CsPbI3 (I4/mcm), +1.2% uniaxial strain along [100]
functional: DFT (PBEsol)
calculated smallest direct gap: 1.299 eV

PdNiAgIn2 (P3m1), +1.5% biaxial strain in the (0001) plane
functional: WC
density of states within about 0.2 eV of the Fermi level: 0.513 states/eV per atom

pyrite-type MgTe2, +1.5% biaxial strain in the (111) plane, other dimensions held
functional: DFT (PBE)
remark: without LO-TO splitting
top optical phonon: 200 cm⁻¹

In2Al4NP5 (Cm), +1.5% uniaxial strain along [100]
functional: hybrid DFT (HSE06)
calculated band gap: 0.58 eV